Within DFT-r2SCAN, Ni8VB2 (C2/m) is found to have a field gradient Vzz (V) of -0.65 ×10²¹ V/m², a field gradient's asymmetry (V) of 0.61, a quadrupole coupling size (V) of 0.816 MHz, a highest NQR line (V) of 0.168 MHz, a field gradient Vzz (B) of 0.35 ×10²¹ V/m² and a field gradient's asymmetry (B) of 0.59. Within DFT-r2SCAN, MgNi3B (Pm-3m) is found to have a field gradient Vzz (Mg) of 0.00 ×10²¹ V/m², a field gradient Vzz (Ni) of 1.79 ×10²¹ V/m², a field gradient's asymmetry (Ni) of 0.00, a quadrupole coupling size (Ni) of 7.02 MHz, a highest NQR line (Ni) of 3.51 MHz and a field gradient Vzz (B) of 0.00 ×10²¹ V/m². Within r²SCAN+rVV10, Tl2BaCaCl6 (P21/c) is found to have a field gradient Vzz (Ca) of 0.42 ×10²¹ V/m², a field gradient's asymmetry (Ca) of 0.59, a quadrupole coupling size (Ca) of 0.418 MHz and a highest NQR line (Ca) of 0.086 MHz. SnAg2BaSe4 (I222) was studied in r²SCAN+rVV10, where its field gradient Vzz (Sn) equals -0.85 ×10²¹ V/m², its field gradient's asymmetry (Sn) equals 0.83, its field gradient Vzz (Se) equals 26.3 ×10²¹ V/m² and its field gradient's asymmetry (Se) equals 0.75. CuTb3GeSe7 (P6_3) was studied in DFT-r2SCAN, where its field gradient Vzz (Cu) equals 7.91 ×10²¹ V/m², its field gradient's asymmetry (Cu) equals 0.00, its quadrupole coupling size (Cu) equals 42.1 MHz, its highest NQR line (Cu) equals 21.0 MHz, its field gradient Vzz (Ge) equals -1.39 ×10²¹ V/m² and its field gradient's asymmetry (Ge) equals 0.00. Within r²SCAN+U+rVV10, FeBr2F2 (Cmmm) is found to have a field gradient Vzz (Fe) of -2.91 ×10²¹ V/m², a field gradient's asymmetry (Fe) of 0.06, a field gradient Vzz (Br) of 45.1 ×10²¹ V/m², a field gradient's asymmetry (Br) of 0.89, a quadrupole coupling size (Br) of 337 MHz and a highest NQR line (Br) of 190 MHz. Within DFT-r2SCAN, Zn5Au4Cu2 (P2/m) is found to have a field gradient Vzz (Cu) of 1.52 ×10²¹ V/m², a field gradient's asymmetry (Cu) of 0.70, a quadrupole coupling size (Cu) of 8.09 MHz and a highest NQR line (Cu) of 4.36 MHz. GdTl3I6 (C2) was studied in r²SCAN+rVV10, where its field gradient Vzz (Gd) equals 0.87 ×10²¹ V/m², its field gradient's asymmetry (Gd) equals 0.43, its quadrupole coupling size (Gd) equals 26.8 MHz and its highest NQR line (Gd) equals 13.8 MHz. Within DFT-r2SCAN, BaIrH5 (Pna21) is found to have a field gradient Vzz (Ba) of 5.85 ×10²¹ V/m², a field gradient's asymmetry (Ba) of 0.62, a quadrupole coupling size (Ba) of 33.4 MHz and a highest NQR line (Ba) of 17.7 MHz. Within DFT-r2SCAN, Al2ZnAgY4 (R-3m) is found to have a field gradient Vzz (Ag) of 0.37 ×10²¹ V/m², a field gradient's asymmetry (Ag) of 0.00, a field gradient Vzz (Zn) of -0.24 ×10²¹ V/m², a field gradient's asymmetry (Zn) of 0.00, a quadrupole coupling size (Zn) of 0.714 MHz and a highest NQR line (Zn) of 0.214 MHz. Within DFT-r2SCAN, RhHf2Si2 (P4/mbm) is found to have a field gradient Vzz (Si) of 1.99 ×10²¹ V/m² and a field gradient's asymmetry (Si) of 0.39. Within r²SCAN+rVV10, AgMnP2S6 (C2) is found to have a field gradient Vzz (P) of 1.09 ×10²¹ V/m² and a field gradient's asymmetry (P) of 0.95. Nb7Li3O19 (P6_3/m) was studied in DFT-r2SCAN, where its field gradient Vzz (Li) equals -0.51 ×10²¹ V/m², its field gradient's asymmetry (Li) equals 0.39, its quadrupole coupling size (Li) equals 0.494 MHz and its highest NQR line (Li) equals 0.253 MHz. Ga6RhRu5 (Immm) was studied in DFT-r2SCAN, where its field gradient Vzz (Rh) equals 1.04 ×10²¹ V/m² and its field gradient's asymmetry (Rh) equals 0.49. Pd2AgF6 (P4_2/mnm) was studied in DFT-r2SCAN, where its field gradient Vzz (Ag) equals 1.20 ×10²¹ V/m² and its field gradient's asymmetry (Ag) equals 0.27. Within r²SCAN+rVV10, Ho21Cs6S34Cl (C2/m) is found to have a field gradient Vzz (Cl) of 0.035 ×10²¹ V/m², a field gradient's asymmetry (Cl) of 0.47, a quadrupole coupling size (Cl) of 0.070 MHz and a highest NQR line (Cl) of 0.036 MHz. Within DFT-r2SCAN, InNiZr (P-62m) is found to have a field gradient Vzz (Zr) of 3.11 ×10²¹ V/m², a field gradient's asymmetry (Zr) of 0.41, a quadrupole coupling size (Zr) of 13.2 MHz, a highest NQR line (Zr) of 3.86 MHz, a field gradient Vzz (In) of 5.21 ×10²¹ V/m² and a field gradient's asymmetry (In) of 0.82. Within DFT-r2SCAN, Sn5Ga2Sr5 (C2/m) is found to have a field gradient Vzz (Ga) of 5.28 ×10²¹ V/m², a field gradient's asymmetry (Ga) of 0.17, a quadrupole coupling size (Ga) of 21.8 MHz and a highest NQR line (Ga) of 11.0 MHz. Within DFT-r2SCAN, CuY3S2 (Immm) is found to have a field gradient Vzz (Cu) of 2.84 ×10²¹ V/m², a field gradient's asymmetry (Cu) of 0.23, a quadrupole coupling size (Cu) of 15.1 MHz, a highest NQR line (Cu) of 7.63 MHz, a field gradient Vzz (S) of -0.16 ×10²¹ V/m² and a field gradient's asymmetry (S) of 0.27. Within DFT-r2SCAN, Cu3NiMg4 (P4/mmm) is found to have a field gradient Vzz (Mg) of -0.19 ×10²¹ V/m², a field gradient's asymmetry (Mg) of 0.88, a quadrupole coupling size (Mg) of 0.905 MHz, a highest NQR line (Mg) of 0.244 MHz, a field gradient Vzz (Ni) of -0.45 ×10²¹ V/m² and a field gradient's asymmetry (Ni) of 0.00. Within DFT-r2SCAN, AlMgBa2Si2 (Ibam) is found to have a field gradient Vzz (Si) of -1.22 ×10²¹ V/m² and a field gradient's asymmetry (Si) of 1. Within r²SCAN+rVV10, YCa2Se3 (P-3m1) is found to have a field gradient Vzz (Ca) of -0.09 ×10²¹ V/m², a field gradient's asymmetry (Ca) of 0.00, a quadrupole coupling size (Ca) of 0.092 MHz, a highest NQR line (Ca) of 0.020 MHz, a field gradient Vzz (Y) of -0.26 ×10²¹ V/m² and a field gradient's asymmetry (Y) of 0.00. Co2BaGe2 (I4/mmm) was studied in DFT-r2SCAN, where its field gradient Vzz (Ba) equals -10.3 ×10²¹ V/m², its field gradient's asymmetry (Ba) equals 0.30, its quadrupole coupling size (Ba) equals 58.8 MHz, its highest NQR line (Ba) equals 29.8 MHz, its field gradient Vzz (Co) equals 1.55 ×10²¹ V/m² and its field gradient's asymmetry (Co) equals 0.15. Within DFT-r2SCAN, Rb3Al2H9 (P63/mmc) is found to have a field gradient Vzz (Al) of 1.17 ×10²¹ V/m², a field gradient's asymmetry (Al) of 0.00, a quadrupole coupling size (Al) of 4.16 MHz and a highest NQR line (Al) of 1.25 MHz. perovskite-type Rh3YB (Pm-3m) was studied in DFT-r2SCAN, where its field gradient Vzz (Y) equals 0.00 ×10²¹ V/m², its field gradient Vzz (Rh) equals -3.73 ×10²¹ V/m², its field gradient's asymmetry (Rh) equals 0.00 and its field gradient Vzz (B) equals 0.00 ×10²¹ V/m². Within DFT-r2SCAN, CaAg2Se2O6 (C2/m) is found to have a field gradient Vzz (Ag) of -5.00 ×10²¹ V/m², a field gradient's asymmetry (Ag) of 0.12, a field gradient Vzz (Ca) of -2.86 ×10²¹ V/m², a field gradient's asymmetry (Ca) of 0.91, a quadrupole coupling size (Ca) of 2.82 MHz and a highest NQR line (Ca) of 0.551 MHz. HfTe3O8 (Ia-3) was studied in DFT-r2SCAN, where its field gradient Vzz (Hf) equals -0.55 ×10²¹ V/m², its field gradient's asymmetry (Hf) equals 0.00, its quadrupole coupling size (Hf) equals 45.2 MHz, its highest NQR line (Hf) equals 9.68 MHz, its field gradient Vzz (Te) equals -51.2 ×10²¹ V/m² and its field gradient's asymmetry (Te) equals 0.52. LaSe2F (P-1) was studied in DFT-r2SCAN, where its field gradient Vzz (La) equals 8.53 ×10²¹ V/m², its field gradient's asymmetry (La) equals 0.36, its quadrupole coupling size (La) equals 42.5 MHz, its highest NQR line (La) equals 8.99 MHz, its field gradient Vzz (F) equals -3.68 ×10²¹ V/m² and its field gradient's asymmetry (F) equals 0.15. Within DFT-r2SCAN, AgNbMoO6 (P-31c) is found to have a field gradient Vzz (Mo) of 0.159 ×10²¹ V/m², a field gradient's asymmetry (Mo) of 0.00, a quadrupole coupling size (Mo) of 0.084 MHz, a highest NQR line (Mo) of 0.025 MHz, a field gradient Vzz (O) of 2.66 ×10²¹ V/m² and a field gradient's asymmetry (O) of 0.41. Co2HfSi (Cmcm) was studied in DFT-r2SCAN, where its field gradient Vzz (Co) equals 5.26 ×10²¹ V/m², its field gradient's asymmetry (Co) equals 0.29, its quadrupole coupling size (Co) equals 53.4 MHz, its highest NQR line (Co) equals 11.4 MHz, its field gradient Vzz (Hf) equals 9.14 ×10²¹ V/m² and its field gradient's asymmetry (Hf) equals 0.80. Within DFT-r2SCAN, Zr3CN2 (P-3m1) is found to have a field gradient Vzz (C) of 0.33 ×10²¹ V/m², a field gradient's asymmetry (C) of 0.00, a field gradient Vzz (N) of -0.26 ×10²¹ V/m², a field gradient's asymmetry (N) of 0.00, a quadrupole coupling size (N) of 0.130 MHz and a highest NQR line (N) of 0.098 MHz. Within DFT-r2SCAN, AlRuHfSc (P4mm) is found to have a field gradient Vzz (Al) of 0.05 ×10²¹ V/m², a field gradient's asymmetry (Al) of 0.00, a quadrupole coupling size (Al) of 0.167 MHz and a highest NQR line (Al) of 0.050 MHz.